tetragonal HoPO4 (holmium orthophosphate) (space group No. 141), (310)-oriented surface by r²SCAN => surface energy 0.99 J/m2